Task: estimate the r2SCAN+rVV10 result for the reaction O-H* + Si(OEt)4 + MeNH2 → O-Si(OEt)3* + EtOH + MeNH2 (first ligand exchange) on α-cristobalite SiO₂(101) surface with 4.9 single silanol groups/nm² (calculated in a cell of 1.63 square nanometers).
Answer: length of the newly formed Si–O bond in the product 1.62 Å

Q: What does r2SCAN+rVV10 give for the reaction O-H* + SiH2Cl2 → O-SiH2Cl* + HCl (first ligand exchange) on hydroxylated α-Al₂O₃(0001) with 5.1 terminal and 5.1 bridging OH per nm² (calculated in a cell of 1.37 square nanometers)?
A: The length of the newly formed Si–O bond in the product is 1.60 Å.

Q: What does r2SCAN+rVV10 give for the etch step (*N)2SiF2 + H2O(g) → (*N)SiF2(OH) + *NH (H2O breaking the Si-N back bond; once the site has reacted with 1 HF) on β-Si₃N₄(101̄0) (NH₂: 4.5 nm⁻², NH: 4.5 nm⁻²) (computational cell spanning 1.32 nm² in the surface plane)?
A: The length of the newly formed Si–O bond in the product is 1.62 Å and the length of the newly formed N–H bond in the product is 1.01 Å.

Task: estimate the r2SCAN+rVV10 result for the etch step (*GeH)(*Si)2Si(OH) + H2O(g) → (*GeH)(*Si)Si(OH)2 + *SiH (H2O breaking the Si-Si back bond) on mixed OH/H termination of Si₀.₅Ge₀.₅(100), with OH on the dimer Si and H on the dimer Ge, on alternate sides of the row (site Si initially bonded to O (1.66 Å), Si (2.35 Å), Si (2.37 Å) and Ge (2.47 Å), 1.22 nm² cell) (remark: one random arrangement of the alloy).
Answer: length of the newly formed Si-O bond in the product 1.65 Å and length of the newly formed Si-H bond in the product 1.49 Å